DFT results

Formula; Symmetry; Case; Method; Remark; Result
Ge3Si3N8; No. 5; +1% isotropic strain within the (010) plane; DFT (PBEsol); -; "energy relative to the unstrained cell 1.956 meV/atom; mean in-plane stress, positive in tension 3.057 GPa"
defect chalcopyrite CdGa2S4; -; -3% [100] uniaxial strain; PET-MAD-S 1.6 (machine-learned potential); -; "energy relative to the unstrained cell 2.581 meV/atom; uniaxial stress, positive in tension -1.138 GPa"
ZrNbN2; No. 123; -3% strain along the [110] axis, no transverse cell relaxation; DFT (PBE); doubtful; energy relative to the unstrained cell 21.20 meV/atom
GeSi2O6; C2; -0.8% biaxial strain in the (100) plane; DFT (PBEsol); -; "energy relative to the unstrained cell 0.627 meV/atom; mean in-plane stress, positive in tension -0.668 GPa"
InGa3Sb4; No. 215; -2.25% biaxial (111) strain at constant perpendicular cell length; optB88-vdW; doubtful: it includes the strain energy of another functional's geometry; energy relative to the unstrained cell 10.80 meV/atom
In2Al3NP4; No. 8; -1% isotropic strain within the (010) plane; MACE-MPA-0 (machine-learned potential); -; "energy relative to the unstrained cell 2.259 meV/atom; mean in-plane stress, positive in tension -1.813 GPa"
TaNbMo2Ni12; No. 25; -1.5% isotropic strain within the (001) plane; MACE-MPA-0 (machine-learned potential); -; "energy relative to the unstrained cell 6.607 meV/atom; mean in-plane stress, positive in tension -5.912 GPa"
GeSb2SeTe3; No. 8; -2% isotropic strain within the (010) plane; rev-vdW-DF2; -; "energy relative to the unstrained cell 5.716 meV/atom; mean in-plane stress, positive in tension -1.593 GPa"
Ti3VC2N2; R-3m; +1.6% uniaxial strain along [0001]; GFN1-xTB (tight binding); -; "energy relative to the unstrained cell 2.467 meV/atom; uniaxial stress, positive in tension 4.867 GPa"
TiO2; No. 154; +1.6% isotropic strain within the (0001) plane; Buckingham (force field); -; "energy relative to the unstrained cell 1.258 meV/atom; mean in-plane stress, positive in tension 0.579 GPa"
GaAlSbBi; No. 156; +1.5% isotropic strain within the (0001) plane; DFT (PBE); -; "energy relative to the unstrained cell 4.018 meV/atom; mean in-plane stress, positive in tension 1.353 GPa"
TeO3; R-3c; +1.12% shear strain between [0001] and [11-20]; DFT (PBEsol); -; "energy relative to the unstrained cell 0.776 meV/atom; shear stress 1.835 GPa"
PbBaZr2O6; No. 123; -2% [100] uniaxial strain; DFT (PBE); -; "energy relative to the unstrained cell 4.925 meV/atom; uniaxial stress, positive in tension -5.470 GPa"
rock-salt KCl; Fm-3m; -3.6% biaxial strain in the (001) plane, other dimensions held; PBE+D3(BJ); -; "energy relative to the unstrained cell 15.19 meV/atom; mean in-plane stress, positive in tension -2.441 GPa"
MgBrI; No. 156; -1.6% [11-20] uniaxial strain; PET-MAD-S 1.6+D3(BJ) (machine-learned potential); -; "energy relative to the unstrained cell 1.412 meV/atom; uniaxial stress, positive in tension -0.924 GPa"
GeSiO4; Cmmm; +1.5% uniaxial strain along [100]; PET-MAD-S 1.6+D3(BJ) (machine-learned potential); -; "energy relative to the unstrained cell 2.903 meV/atom; uniaxial stress, positive in tension 7.149 GPa"
Si5CGe4; No. 160; +2% [0001] uniaxial strain; MACE-MPA-0 (machine-learned potential); -; "energy relative to the unstrained cell 3.029 meV/atom; uniaxial stress, positive in tension 2.475 GPa"
SnMoS4; No. 187; -2.4% isotropic strain within the (0001) plane; vdW-DF-C09; -; "energy relative to the unstrained cell 17.92 meV/atom; mean in-plane stress, positive in tension -6.247 GPa"
GaAlN2; P3m1; +1% uniaxial strain along [0001]; CHGNet 0.3.0 (machine-learned potential); -; "energy relative to the unstrained cell 0.822 meV/atom; uniaxial stress, positive in tension 2.401 GPa"
wurtzite BAs; No. 186; +2.4% isotropic strain within the (0001) plane; DFT (PBEsol); -; "energy relative to the unstrained cell 17.73 meV/atom; mean in-plane stress, positive in tension 8.327 GPa"
Cd8S7Se; P3m1; +1.5% uniaxial strain along [1-100]; DFT-LDA; -; "energy relative to the unstrained cell 0.882 meV/atom; uniaxial stress, positive in tension 0.774 GPa"
SnSi3C2Ge2; No. 25; +3% isotropic strain within the (001) plane; MACE-MPA-0 (machine-learned potential); doubtful: it relaxed to a cell whose proportions differ from the given one's by over 8%; "energy relative to the unstrained cell 9.311 meV/atom; mean in-plane stress, positive in tension 2.912 GPa"
10H-ZnS; P63mc; -1% uniaxial strain along [1-100]; PET-MAD-S 1.6 (machine-learned potential); -; "energy relative to the unstrained cell 0.584 meV/atom; uniaxial stress, positive in tension -0.944 GPa"
In5Sc3N8; No. 35; +0.75% isotropic strain within the (010) plane; CHGNet 0.3.0+D3(BJ) (machine-learned potential); -; "energy relative to the unstrained cell 0.634 meV/atom; mean in-plane stress, positive in tension 0.894 GPa"
Ta3W4Ag; Pm; +1% uniaxial strain along [010]; EAM (force field); -; "energy relative to the unstrained cell 1.485 meV/atom; uniaxial stress, positive in tension 2.787 GPa"
Ge5SiN8; No. 82; -2.4% isotropic strain within the (001) plane; DFT (PBEsol); -; "energy relative to the unstrained cell 10.05 meV/atom; mean in-plane stress, positive in tension -5.909 GPa"
β′-AgZn; Pm-3m; +2.25% shear strain between [001] and [110]; PET-MAD-S 1.6 (machine-learned potential); -; "energy relative to the unstrained cell 1.546 meV/atom; shear stress 1.398 GPa"
wurtzite CdS; No. 186; +1.2% [0001] uniaxial strain; Stillinger-Weber (force field); -; "energy relative to the unstrained cell 1.239 meV/atom; uniaxial stress, positive in tension 1.322 GPa"
WTiSi2; No. 26; +3% isotropic strain within the (001) plane; PET-OMat-S (machine-learned potential); -; "energy relative to the unstrained cell 22.53 meV/atom; mean in-plane stress, positive in tension 8.550 GPa"
C40 WSi2; -; +1% isotropic strain within the (11-20) plane; PET-MAD-S 1.6 (machine-learned potential); -; "energy relative to the unstrained cell 3.565 meV/atom; mean in-plane stress, positive in tension 4.400 GPa"
Ti2Nb2CN3; Pmmm; +1% biaxial strain in the (100) plane; DFT (PBEsol); -; "energy relative to the unstrained cell 3.509 meV/atom; mean in-plane stress, positive in tension 6.139 GPa"
Sn2S3Se; No. 11; -2.25% isotropic strain within the (001) plane; PET-OMat-S+D3(BJ) (machine-learned potential); -; "energy relative to the unstrained cell 11.27 meV/atom; mean in-plane stress, positive in tension -3.543 GPa"